With r2SCAN+rVV10, we obtain for BaBi2Te4(011) [Pnma] a surface energy γ of 0.48 J m⁻². With DFT (r2SCAN), we obtain for C10Hf5Nb3Sc2(401) [C2/m] a surface energy γ of 2.12 J m⁻². Calculations on C2Nb3Se2(0001) [P6_3mc] with r2SCAN+rVV10 yield a surface energy γ of 0.21 J m⁻². With r2SCAN+rVV10, we obtain for CsGa3Te3Th3(0001) [P-31m] (another cut) a surface energy γ of 0.53 J m⁻². With DFT (r2SCAN), we obtain for CdLa4Ni(211) [F-43m] (no spin) a surface energy γ of 0.88 J m⁻². With DFT (r2SCAN), we obtain for the (100) surface of Zn3SeS2 [Imm2] a surface energy γ of 0.49 J m⁻². With DFT (r2SCAN), we obtain for Al6Ca4O14(10-11) [R3m] (remark: perhaps lowered by a distortion) a surface energy γ of 1.35 J m⁻². Calculations on LiO2Zr2(0001) [R-3m] with DFT (r2SCAN) yield a surface energy γ of 0.63 J m⁻². With DFT (r2SCAN), we obtain for Mg2Ni3Pt(10-14) [R-3m] a surface energy γ of 1.78 J m⁻². Calculations on Cs3N8Si2W2(201) [Pmm2] with DFT (r2SCAN) (remark: perhaps lowered by a distortion) yield a surface energy γ of 0.87 J m⁻². With DFT (r2SCAN), we obtain for orthorhombic GaLaO3(110) (remark: perhaps lowered by a distortion) a surface energy γ of 1.41 J m⁻². With DFT (r2SCAN), we obtain for BOTi3(130) [Cmcm] a surface energy γ of 2.04 J m⁻². With DFT (r2SCAN), we obtain for O6Sr2TaTl(100) [P2_1/c] a surface energy γ of 1.04 J m⁻². With DFT (r2SCAN), we obtain for Ag2Hg2LiMg2S10Tl3(100) [C222] a surface energy γ of 0.42 J m⁻². With RPBE, we obtain for Cs6Pd23RhTe12(001) [Immm] a surface energy γ of 0.14 J m⁻². With DFT (r2SCAN), we obtain for PaTa(101) [P4/nmm] a surface energy γ of 1.95 J m⁻². Calculations on the (310) surface of Na4RhH5 [I4/m] with r2SCAN+rVV10 (remark: perhaps lowered by a distortion) yield a surface energy γ of 0.40 J m⁻². Calculations on Au2InLa2(221) [P4/mbm] with r2SCAN+rVV10 yield a surface energy γ of 1.17 J m⁻². Calculations on the (201) surface of CaAlCrO4 [Pnma] with DFT (r2SCAN) yield a surface energy γ of 1.93 J m⁻². Calculations on CdF6Zn2(211) [P4_2/mnm] with DFT (r2SCAN) (remark: perhaps lowered by a distortion) yield a surface energy γ of 0.61 J m⁻². With DFT (r2SCAN), we obtain for SbTe2Zn3(201) [Cmc2_1] a surface energy γ of 0.27 J m⁻². Calculations on HfNb2O6(110) [P4_2/mnm] with DFT (r2SCAN) yield a surface energy γ of 0.90 J m⁻². With DFT (r2SCAN), we obtain for Al2Cu2Pt5Rh(100) [Amm2] a surface energy γ of 2.04 J m⁻². Calculations on Ba2Pt8Rb(0001) [R3m] (another cut) with DFT (r2SCAN) yield a surface energy γ of 0.82 J m⁻². With r2SCAN+U+rVV10, we obtain for O5SeTi(121) [P4/n] a surface energy γ of 0.82 J m⁻². With RPBE, we obtain for the (310) surface of Pd5S2 [C2/c] (remark: perhaps lowered by a distortion) a surface energy γ of 0.35 J m⁻². With DFT (r2SCAN), we obtain for Ga2GeNi3Si3(511) [Cmce] (no spin) a surface energy γ of 1.23 J m⁻². Calculations on CeO4Th(10-17) [R-3m] with DFT (r2SCAN) yield a surface energy γ of 1.02 J m⁻². With DFT (r2SCAN), we obtain for BeGeO3(01-18) [R-3c] a surface energy γ of 0.99 J m⁻². Calculations on the (112) surface of PrPdGa2 [Cmcm] with DFT (r2SCAN) yield a surface energy γ of 1.12 J m⁻². Calculations on Ge5La2Pd3(010) [Ibam] with DFT (r2SCAN) yield a surface energy γ of 1.11 J m⁻². With DFT (r2SCAN), we obtain for N3Sc2Ti(111) [P4/nmm] a surface energy γ of 1.57 J m⁻².